Calculations on gaseous GaClI (name: chloroiodogallium) with CCSD(T)//ωB97X-D3(BJ) (remark: not checked against measurements; probably a little low, as the bonds to iodine come out too short) yield an EA (vertical) of 2.47 eV and an anion vertical electron detachment energy (VEDE) of 3.57 eV. Calculations on an O atom (bonded to 1 In and 3 Zn; 3.37 Å from the defect) at an O vacancy (charge 0; the missing O was bonded to 2 In and 2 Zn; nearest metals Zn at 1.6 Å, In at 1.7 Å, In at 2.4 Å, Zn at 2.4 Å and Zn at 3.7 Å) in amorphous In-Ga-Zn-O (In:Ga:Zn = 2:1:3) with r2SCAN (remark: not checked against measurements; a learned potential made the glass; with the core hole its sign may differ) yield an initial-state O 1s core-level shift (CLS) from the mean O binding energy in the defect-free film of -0.55 eV and an initial-state O 1s core-level shift (CLS) from the same atom's binding energy in the pristine structure of -0.29 eV. With ωB97X-D3(BJ), we obtain for gaseous SF2Cl (name: chlorodifluorosulfur) a min. S-F distance (centre to ligand) of 1.576 angstrom, a maximum centre-to-ligand S–F distance of 1.651 angstrom, a d(S–Cl) of 2.140 angstrom, a minimum bond angle θ(Cl–S–F) of 90 °, a θ_max(Cl–S–F) of 151 ° and a F–S–F interatomic angle of 89 °. Calculations on a full inhibitor layer of hexanethiol (bound by HexSH → C6H13S* + ½ H2) on bare W(110) surface (1.48 nm² cell, 6.1 molecules per nm²) with r2SCAN+rVV10 yield a surface work function of 2.50 eV. Calculations on gaseous CF3Br (name: bromotrifluoromethane) with r2SCAN-D4//ωB97X-D3(BJ) (remark: a structure keeps a stray imaginary mode) yield an ionization energy (adiabatic) of 11.14 eV. With HSE06 on r2SCAN geometries, we obtain for an In atom (bonded to 6 O; 2.79 Å from the defect) at interstitial H (charge +1; as a hydroxyl; nearest metals In at 2.6 Å, In at 2.7 Å, In at 2.8 Å, Ga at 2.9 Å and In at 3.5 Å) in amorphous In-Ga oxide (In:Ga = 3:1) (remark: such values missed their lab check, which had only other elements; a learned potential made the glass) a ¹¹⁵In NQCC (C_Q) of -190 MHz. With transition-state theory on r2SCAN+rVV10, we obtain for MoOCl4 adsorbed on amorphous MoO3 with 4.1 OH per nm² (a model of molybdenum's native oxide) (1.46 nm² cell) (remark: not checked against measurements; one patch of a glass that a learned potential made) a molecular desorption activation energy from the local Arrhenius slope at 250 °C of 0.84 eV, a base-10 logarithm of the Arrhenius A factor for non-dissociative desorption in s⁻¹ at 250 °C of 17.1, a log10 of the rate constant for non-dissociative desorption in s⁻¹ at 150 °C of 7.1, a log10 of the rate constant for non-dissociative desorption in s⁻¹ at 250 °C of 9.0, a log10 of the rate constant for non-dissociative desorption in s⁻¹ at 350 °C of 10.3 and a log10 of the rate constant for non-dissociative desorption in s⁻¹ at 450 °C of 11.2. Calculations on a free-standing (011) slab of monoclinic (P21/c) HfO₂ with 8 cation layers (at -1.5% biaxial strain, bare) with r2SCAN+rVV10 (remark: not checked against measurements) yield a γ_surf (mean of both faces, relative to the equally strained crystal) of 2.02 J/m^2, an energy relative to the unstrained bulk monoclinic (P21/c) phase of 588.2 meV per cation, a bulk energy change from the unstrained monoclinic (P21/c) phase to the parent crystal at the slab's strain of 17.0 meV per cation and an absolute vacuum-level difference between the two surfaces of 0.00 eV. With ωB97M-V//ωB97X-D3(BJ), we obtain for the gas-phase dissociative ionization e⁻ + In(C5Me5)Me2 → In(C5Me5)Me⁺ + CH3 + 2 e⁻ (remark: not checked against measurements) a thermochemical onset at 0 K of 7.85 eV. With PBE0-D3(BJ)//ωB97X-D3(BJ), we obtain for the protonolysis reaction Al(CH₃)₂Cl(g) + HCOOH(g) → Al(HCOO)(CH₃)Cl(g) + CH₄(g) a ΔH of reaction at 298 K of -196.1 kJ/mol. With r2SCAN ΔSCF on r2SCAN+rVV10 geometries, we obtain for a C atom (in C5HF6O2; bonded to O and 2 C; one of 2 alike) of reacted hexafluoroacetylacetone (enol) (split into C5HF6O2 (on Ga) and H (on O)) on amorphous InGaZnO₄ bearing 6.9 OH groups per square nanometer (coverage 0.86 per nm²) (remark: not checked against measurements; one small patch, and a learned potential made the glass; the surface is metastable, as it has a lower form; other products may be lower) an initial-state part of the C 1s shift (relative to C bonded to O and 2 C in gaseous Hhfac, 1.23, 1.43 and 1.54 Å from its heavy neighbours) of -0.34 eV. With RPBE, we obtain for Cl at the Σ3 (112)[1-10] symmetric tilt grain boundary in bcc Mo (one solute atom per 0.73 nm²) (remark: only its sign in r2SCAN was checked against measurements) a change in ideal work of separation per segregant atom, Rice-Wang thermodynamic model, segregant at its most favourable site on either fracture surface (negative if embrittling) of -5.77 eV. With r2SCAN+rVV10//rev-vdW-DF2, we obtain for detachment of C₂H₄ from surface-bound Rh(C₂H₄), with both C₂H₄ and Rh staying adsorbed, on Rh(111) (remark: the same calculation in rev-vdW-DF2 missed its lab check; the slab's lower magnetic state isn't used) an intrinsic activation energy of the surface step, from the adsorbed reactant of 0.46 eV. With optB88-vdW//rev-vdW-DF2, we obtain for Ti(C₆H₆)₂/γ-TiAl(110) (Al-terminated) (remark: the same calculation in rev-vdW-DF2 missed its lab check) a binding energy to the surface (negative if bound) of -0.83 eV and a formation energy with Ti(s), CH₄(g) and H₂(g) as reference states of 11.69 eV. Calculations on a palladium atom occupying a silicon lattice site in 4H-silicon carbide (P6₃mc, no. 186) (on the hexagonal site of Si, net spin 0 μB at charge +2 and 1 μB at charge +1) with r2SCAN (remark: such energies were too low in their lab check) yield an E_em^vert (e⁻ capture, initial q = +2) of 2.22 eV and a vertical photoionisation energy for hole release from charge state +2 of 0.38 eV. With r2SCAN, we obtain for La–Ga co-doped polar o-phase Hf₀.₅Zr₀.₅O₂ (Pca2_1) with La on 3.12% and Ga on 3.12% of cation sites, compensated by vacancies on 1.56% of O sites (stress-free, one quasi-random Hf15Zr15LaGaO63 cell, uniform polarization reversal with the polar and spacer layers swapping roles) (remark: not checked against measurements; another path to the same state is lower) a transition-state energy for polarization switching, relative to the initial polar state of 60.4 meV per formula unit. With r2SCAN, we obtain for Ir (Fm-3m) (in hydrostatic tension) a stored elastic energy at 0.8% mean normal strain of 9.5 meV per atom, a stored elastic energy at 2% mean normal strain of 56.0 meV per atom, a stored elastic energy at 4% mean normal strain of 206.2 meV per atom and a stored elastic energy at 6% mean normal strain of 428.3 meV per atom. With TASK on r2SCAN geometries, we obtain for germanium (space group Fd-3m) substitutionally doped with thallium to 6.8×10²⁰ atoms/cm³ (1.56 atomic percent) (periodic array of neutral dopants, at the undoped r2SCAN lattice, no spin-orbit coupling, conduction band edge taken at L) (remark: not checked against measurements) a Fermi level position below the valence band maximum of the undoped host at the same hole concentration with a jellium background of 0.360 eV. Calculations on a copper interstitial neighboring an aluminum atom occupying a silicon lattice site in α-quartz silica (P3₂21, no. 154) (charge +1, spin 1/2, about C1 symmetry, nucleus: Al with 4 O at 1.67 to 1.81 Å, part of the defect, 2.73 Å from the atom with the most spin) with HSE06 (remark: the sign means little, as η is near 1) yield a ²⁷Al quadrupolar coupling constant of -14.5 MHz and an asymmetry parameter η of 0.90. Calculations on Al_Si in NbSi₂(101̄2) (Si termination, depth 4.1 Å) with BEEF-vdW on rescaled rev-vdW-DF2 geometries (remark: the same calculation in rev-vdW-DF2 missed its lab check on pure metals) yield a substitution energy of Al for Si relative to bulk Al and bulk Si of 0.35 eV. With r2SCAN, we obtain for a Zn atom (bonded to 4 O; 3.00 Å from the defect) at interstitial H (charge -1; as H on metal; nearest metals Zn at 1.7 Å, Zn at 1.7 Å, In at 2.7 Å, In at 3.0 Å and Zn at 3.0 Å) in a-InZnO (In:Zn = 1:5) (remark: such values missed their lab check; a learned potential made the glass; usually not the lowest form at this charge) an electric quadrupole interaction constant C_Q(⁶⁷Zn) of 17.4 MHz and an electric field gradient asymmetry parameter of 0.57. Calculations on the gas-phase reaction B(NEtMe)3 + H2O → B(NEtMe)2(OH) + HNEtMe with CCSD(T)//PBE0-D3(BJ) (remark: not checked against measurements; the barrier from the reactants' complex may be much higher) yield a one-step enthalpic barrier at 298 K, measured from the isolated reactants of 103.0 kJ/mol. Calculations on the gas-phase dissociation Mg(thd)2 → Mg(thd) + thd (thd: 2,2,6,6-tetramethyl-3,5-heptanedionato) with B2GP-PLYP-D3(BJ)//ωB97X-D3(BJ) (remark: not checked against measurements) yield a bond dissociation energy D_0 of 5.65 eV. Calculations on the reaction Si-N + H2 → Si-H + H-N of one molecule with one Si-N bond in amorphous SiBCN with 8% H (modelled as Si28B24N54C8H10) (at one 1.86 Å bond picked for a low transition state, with the attacked Si bonded to 3 N and 1 C, and the leaving N to 3 Si at angles of 107° and 119° to the bond) with transition-state theory on r2SCAN+rVV10 (remark: not checked against measurements; the glass is a bond-switching model; no tunnelling or back reaction) yield a log₁₀ A (pre-exponential factor A in s⁻¹, with zero-point correction, 25 °C) of 12.5, a log₁₀ A (pre-exponential factor A in s⁻¹, with zero-point correction, 400 °C) of 12.0 and a log₁₀ A (pre-exponential factor A in s⁻¹, with zero-point correction, 900 °C) of 11.7.